DFT results

OH-terminated amorphous SiO2 (4.1 OH nm⁻²), band of the O-H stretch of OH bonded to Hf and Si (one mode per cell) at the reacting site before the step O-H* + (O)2HfCl2* → (O)3HfCl* + HCl (earlier: HfCl4 binds at O-H and loses Cl as HCl, then the grafted group loses Cl as HCl to another O-H), A_cell = 1.5 nm²
functional: r2SCAN+rVV10
remark: one small patch, and a learned potential made the glass
bond length averaged over the stretching bonds: 0.971 Å
Cartesian force constant of the bonded pair projected onto the bond axis: 45.1 eV/Å²

clean 2×1-reconstructed Si(001) surface, band of the P-H stretch of PH2 bonded to Si (2 modes per cell) at the reacting site after the step PH3(g) → PH2* + H* (at the two atoms of one dimer (bare Si and bare Si)), A_cell = 2.4 nm²
functional: GGA-PBEsol
remark: the product may have lower forms
bond length averaged over the stretching bonds: 1.440 Å